stannite CuZn$_{2}$GaSe$_{4}$ | a fit to the RPA's screening (on r²SCAN's bands) | inverse range of the dielectric screening 1.21 Å⁻¹
(100)-oriented BiPdTe surface (space group P2$_{1}$3) | r2SCAN | E$_{surf}$ 0.45 J/m2
VS$_{4}$I (space group P$\bar{1}$) | r²SCAN+rVV10 | modulus of rigidity (G) 8 GPa | Young's modulus E 21 GPa
Fe5Ir3 (space group Cmmm), (001) surface | r²SCAN+rVV10 | E$_{surf}$ 2.82 J/m2
(13$\bar{1}$)-oriented Ca$_{6}$Bi$_{3}$O surface (space group Cc) | r²SCAN+rVV10 | E$_{surf}$ 0.59 J/m2
LaY$_{2}$OsSi$_{2}$ (space group Pnma) | r2SCAN | mass per unit volume 6.56 g/cc | energy above the lowest-energy combination of other phases 88 meV per atom | E$_{coh}$ per atom 5.59 eV/atom | total density of states (TDOS) at E$_{F}$ 0.61 per eV per atom
CdZnSeS (space group I212121) | Boltzmann equation in the hybrid HSE06 | relative weight of the Wigner coherence term in κ$_{lat}$ at 300 K (BTE with the HSE06 hybrid functional) 1.02 % | anisotropy factor κ$_{lat}$(max)/κ$_{lat}$(min) at T = 300 K from the BTE with the HSE06 hybrid functional 1.15 | lattice thermal conductivity along the least conductive direction at 300 K (BTE, HSE06) 7.37 W/(m·K) | average phonon linewidth as a percentage of frequency at 300 K from a BTE calculation at the HSE06 level 1.47 % | Tr(κ$_{ph}$)/3 at 300 K at the HSE06 level 8 W/(m·K)
Na3Ag4Sb4 (space group Immm), (112) surface | r²SCAN+rVV10 | E$_{surf}$ 0.66 J/m2
(210)-oriented MgB$_{4}$ surface (space group Pnma) | r²SCAN+rVV10 | ionization potential 4.37 eV
Sc$_{6}$GeTe$_{5}$ (space group C2/m) | r²SCAN+rVV10 | second-highest principal plasma energy divided by the highest 0.93 | integrated solar absorptance A$_{sol}$ of an optically flat surface 61 % | daylight transmittance at a film thickness of 200 nm 0.00 % | plasmonic quality factor −ε$_{1}$/ε$_{2}$ at 555 nm 0.00 | spectral reflectance at 555 nm 32 % | 555 nm reflectivity contrast between light polarizations 3 points
Hg2Tl7 (space group C2/m) | r²SCAN+rVV10 | mass per unit volume 11.90 g/cc | energy above the lowest-energy combination of other phases 7 meV per atom | E$_{coh}$ per atom 1.98 eV/atom | total density of states (TDOS) at E$_{F}$ 0.41 per eV per atom
CuGa$_{3}$P$_{2}$Se$_{2}$ (space group Fmm2) | r2SCAN | mean atomic volume 21.1 Å³ per atom
AcNiZn$_{2}$ (space group Cmcm) | r2SCAN | incompressibility 72 GPa
NiSO4 (space group Cmcm), (011) surface | r²SCAN+U | E$_{surf}$ 0.66 J/m2
BeSiAsP (space group Cc) | HSE06 | computed minimum vertical gap between the valence and conduction bands 1.71 eV
CaRhCu (space group Pnma) | r2SCAN | incompressibility 87 GPa